Computed values

- cobalt manganese sulfide CoMn2S3 in I-42d, No. 122: r2SCAN+U+rVV10 volume 20.9 Å³/atom
- calcium tungsten sulfide CaWS4 in I4_1/a, No. 88: r²SCAN volume 24.4 Å³/atom
- zinc cobalt manganese oxide ZnCo2MnO4 in Amm2, No. 38: r2SCAN+U largest atomic moment 3.96 μB, magnetisation 0.00 T, lead of parallel spins over the best other order -78.1 meV per magnetic atom
- intermetallic Mn2FeZn in P4/mmm, No. 123: r²SCAN formation energy 0.02 eV/atom
- Th3Fe14Be in P-62m, (30-31) surface: r²SCAN surface energy 1.93 J/m2
- intermetallic Zr2FeRh in Fm-3m, No. 225: r²SCAN density 8.25 g/cm³, energy above competing phases 74 meV/atom, cohesive energy 5.81 eV/atom, states at Fermi level 0.47 per eV per atom
- Ca5Ru2N6 in C2/c: r²SCAN formation energy -0.71 eV/atom
- Fe3CoNi4B4 in Aem2: r²SCAN formation energy -0.24 eV/atom